1. wurtzite AlN in P63mc, Ca on Al's site next to Mg on Al's site, charge +1, spin 3/2, about Cs symmetry, nucleus: Al with 4 N at 1.86 to 1.89 Å, 1.86 Å from the atom with the most spin, mean of 2 alike: r²SCAN on HSE06 geometries (remark: a state with opposed spins is lower; the ground state is unsure; the isotropic part lacks core polarization) ²⁷Al isotropic hyperfine coupling constant -8.76 MHz, ²⁷Al anisotropic hyperfine constant b (A∥ = a + 2b) 0.22 MHz
2. theta-aluminum oxide, $\mathrm{V_{Al}}$-$\mathrm{N_{O}}$, charge +3, spin 1/2, on the Al site with 4 O at a mean 1.77 Å and the O site with 3 Al at a mean 1.83 Å, about Cs symmetry, nucleus: Al with 4 O at 1.74 to 1.89 Å, 2.86 Å from the atom with the most spin, mean of 2 alike: r²SCAN on HSE06 geometries (remark: the isotropic part lacks core polarization) ²⁷Al isotropic hyperfine coupling constant -2.31 MHz, ²⁷Al anisotropic hyperfine constant b (A∥ = a + 2b) 0.81 MHz